DFT results

CdSiN2 [Pna2_1, #33], temperature: 900 | r2SCAN | lattice thermal conductivity along c at 900 K by the Boltzmann equation in r2SCAN: 7.51 W/(m K)